DFT results

## La2Co3Cu3 (Pmmm, no. 47)
revPBE results
remark: doubtful
density of states within about 0.2 eV of the Fermi level: 0.612 states/eV per atom